| crystal | space group | case | theory | remark | result |
|---|---|---|---|---|---|
| tetragonal ordered Ba0.5Sr0.5Te | P4/mmm, tetragonal | - | r²SCAN+rVV10 | - | compression modulus 34 GPa |
| orthorhombic Al1 Fe4 Ir3 | Immm, orthorhombic | - | r²SCAN | - | formation energy from the elements -0.37 eV/atom |
| SrCu2GeSe2S2 | P3121 | - | r²SCAN | - | mass per unit volume 4.73 g cm⁻³; ΔE vs. competing phases 14 meV/atom; energy of cohesion 3.92 eV/atom |
| mariinskite (BeCr2O4) | - | - | r²SCAN+U | - | net magnetization 0.00 μ_B/atom |
| monoclinic Ag2 Hf1 Pt3 Se6 | Cm, monoclinic | - | r²SCAN | - | mass per unit volume 9.46 g cm⁻³; ΔE vs. competing phases 25 meV/atom; energy of cohesion 4.32 eV/atom; density of states at the Fermi level 0.01 per eV per atom |
| SnGe2S5 | P41212 | - | GGA-PBEsol | - | mass per unit volume 3.61 g cm⁻³; ΔE vs. competing phases 40 meV/atom |
| hexagonal C2 Mo1 Ta1 | P6_3/mmc, hexagonal | - | r²SCAN | - | rigidity modulus 209 GPa; modulus of elasticity 518 GPa |
| cubic Cu6 Hf1 O8 | Fm-3m, cubic | - | r²SCAN+U | - | compression modulus 151 GPa |
| rhombohedral Cd1 Hg1 Se1 Te1 | R3m, rhombohedral | - | r²SCAN+rVV10 | - | formation energy from the elements -0.40 eV/atom |
| rhombohedral Au2 N3 Ti4 | R-3m, rhombohedral | - | r²SCAN | - | V/N 12.1 Å3/atom |
| triclinic H2 Hf1 O6 Te1 | P1, triclinic | - | r²SCAN+D4 | - | compression modulus 77 GPa |
| Ca5V3O13 | P63/m | (10-11) surface, on: anion | r²SCAN+U | - | E_ads(CH3) on an anion -1.37 eV |
| rhombohedral B1 Y1 | R-3m, rhombohedral | - | r²SCAN+D4 | - | V/N 17.1 Å3/atom |
| GeSi7C8 | P63mc | - | HSE06+D3 | - | V/N 10.2 Å3/atom |
| orthorhombic Al1 Li1 S3 Zn1 | Cmc2_1, orthorhombic | - | r²SCAN+rVV10 | - | net magnetization 0.00 μ_B/atom |
| trigonal Bi1 S1 | P-3m1, trigonal | - | r²SCAN+rVV10 | - | V/N 27.6 Å3/atom |
| rhombohedral Hf1 O6 Ti2 V1 | R3, rhombohedral | (2-1-13) face | r²SCAN | - | surface energy per unit area 1.54 J/m2 |
| tetragonal As1 Cd2 Cs1 Te1 | P4/mmm, tetragonal | - | r²SCAN+rVV10 | - | net magnetization 0.00 μ_B/atom |
| tetragonal ordered Ge0.2Si0.8P | P4_2/m, tetragonal | - | r²SCAN | - | mass per unit volume 2.10 g cm⁻³; ΔE vs. competing phases 37 meV/atom; energy of cohesion 4.07 eV/atom |
| monoclinic Cu1 Gd1 Mg5 O12 Sr5 | P2_1/m, monoclinic | - | r²SCAN | the magnetic order is undecided | net magnetization 0.29 μ_B/atom |
| hexagonal O3 Sn1 Ti1 | P6_322, hexagonal | - | r²SCAN+rVV10 | - | rigidity modulus 30 GPa; modulus of elasticity 73 GPa |
| orthorhombic Mg1 O3 Zn2 | Cmc2_1, orthorhombic | - | r²SCAN | - | formation energy from the elements -2.05 eV/atom |
| Rb2Ag2PdTe3 | P21/m | - | r²SCAN+rVV10 | - | calculated bandgap 0.00 eV |
| BaLaPt2Si6 | P4mm | - | r²SCAN | - | net magnetization 0.00 μ_B/atom |
| KNa2Te | R3m | - | r²SCAN+rVV10 | - | formation energy from the elements -0.71 eV/atom |
| triclinic O15 S2 Te3 | P-1, triclinic | - | r²SCAN+D4 | - | net magnetization 0.00 μ_B/atom |
| monoclinic As2 Ca10 S7 | P2_1/c, monoclinic | - | r²SCAN | - | calculated bandgap 1.39 eV |
| stibiotantalite (TaSbO4) | - | - | r²SCAN | - | rigidity modulus 57 GPa; modulus of elasticity 138 GPa |
| SiN | Pbca | - | r²SCAN | - | ε_elec from r2SCAN 4.91 |
| Cs2Sn(IO3)6 | R-3 | - | r²SCAN | - | V/N 17.5 Å3/atom |
| monoclinic Cu6 O32 Re1 Ru1 V8 | C2/m, monoclinic | - | r²SCAN+U+rVV10 | the magnetic order is undecided | largest atomic magnetic moment 1.42 μ_B; μ_0M_s 0.02 T; absolute value of the spin polarization at EF 97 %; E(lowest non-FM order) − E(FM) -0.8 meV per magnetic atom |
| cubic Cr2 O4 Zn1 | Fd-3m, cubic | (1 0 0) face | the study of adsorption in HSE06+D4 (starting from r²SCAN's structures) | - | E_ads of CO (HSE06+D4) -0.93 eV |